formula & symmetry & theory & result \\
\hline
Nb$_{4}$AuInC$_{2}$ & P$\bar{6}$m2, no. 187 & r2SCAN & real permittivity ε′ at 633 nm -0.91; dielectric loss factor ε″ at 633 nm wavelength 22 \\
YAgCdF$_{6}$ & P4$_{2}$nm, no. 102 & r2SCAN & mean atomic volume 16 Å³ per atom \\